First-principles data

When an O atom (bonded to 1 In and 2 Ga at 1.81 to 2.05 Å) in amorphous In-Ga-O with In:Ga = 1:2 (defect-free, quenched sample 1) is calculated with HSE06 on r2SCAN geometries (remark: such values missed their lab check; a learned potential made the glass), the ¹⁷O quadrupolar coupling constant C_Q is 5.72 MHz.
When Si_Ni at the (110) APB in nickel monoaluminide (Pm-3m) (with a shift of 1/2[1-11], after sliding sideways from the ideal structure) is calculated with DFT-r2SCAN, the nearest-neighbour distance of Si at the site closest to the fault plane is 2.359 Å, the net atomic charge of Si from Bader analysis, far from the fault is -1.79 e, the dNN(Si) far from the fault is 2.567 Å and the relaxation volume far from the fault is 4.5 Å^3.
We ran r2SCAN+rVV10//rev-vdW-DF2 on the reaction SiOCH(CH2N(CH3)2)(CH3)* → dmap* + Si* on Ni(111) (dmap: 1-dimethylamino-2-propoxide) (remark: the same calculation in rev-vdW-DF2 missed its lab check) and found that its Ea from the adsorbed reactant is 1.04 eV.
We ran HSE06+rVV10 on r2SCAN+rVV10 geometries on Pb single atom on pristine 2D hexagonal bilayer SiO₂, free-standing (remark: the same calculation in r2SCAN+rVV10 missed its lab check) and found that its E_ads at the most favorable site, referenced to the isolated atom, positive for binding is 0.28 eV and its transition-state energy for penetration relative to the free atom is 1.64 eV.